Simulation summary

## orthorhombic ZnSnN2 (Pna2_1, No. 33)
HSE06 hybrid DFT results
calculated band gap E_g: 1.36 eV

## Cu2SnSe2S (Cmc2_1, No. 36)
r2SCAN meta-GGA results
net magnetic moment μ: 0.00 μ_B/atom

## Rb2NaP (P6_3/mmc, No. 194)
r²SCAN+rVV10 results
net magnetic moment μ: 0.00 μ_B/atom

## ordered Mg0.8Cd0.2O (C2/m, No. 12)
DD-RSH-CAM with spin-orbit coupling results
calculated band gap E_g: 6.04 eV

## Li6Sn2O7 (P-1, No. 2)
r2SCAN meta-GGA results
clamped-ion permittivity ε_∞ computed with the r2SCAN functional: 3.18

## SrPdSn3 (I4mm, No. 107)
DFT (PBEsol) results
density: 7.11 g cm⁻³
decomposition energy (negative if stable): -19 meV atom⁻¹
D(E_F): 0.37 per eV per atom

## Heusler Pd2HfAl (Fm-3m, No. 225)
r2SCAN meta-GGA results
volume: 16.3 Å3/atom

## Mn2Co3Si (Cmmm, No. 65), (132)-oriented surface
r2SCAN meta-GGA results
surface energy: 2.34 J/m2

## EuSnI4 (P2/m, No. 10), (20-1)-oriented surface
r2SCAN meta-GGA results
surface energy: 0.09 J/m2

## CdAs2 (I4122), (211) surface
r2SCAN meta-GGA results
remark: may be polar
surface energy: 0.63 J/m2

## Gd2Fe2Br (P6_3/mmc, No. 194)
r2SCAN meta-GGA results
volume: 22.3 Å3/atom

## Cu2CoGeSe4 (I-4, No. 82)
r2SCAN meta-GGA results
net magnetic moment μ: 0.00 μ_B/atom

## Co2MnSi (Imm2)
r2SCAN meta-GGA results
bulk modulus K: 168 GPa

## KSbS2 (C2/c, No. 15), (001)-oriented surface
r²SCAN+rVV10 results
IP: 4.86 eV

## ordered In0.75Al0.25N (Cm, No. 8)
GW (G₀W₀@HSE06) results
calculated band gap E_g: 1.82 eV

## CoSeO4·5H2O (P-1), (011) surface
r²SCAN+rVV10 results
IP: 5.37 eV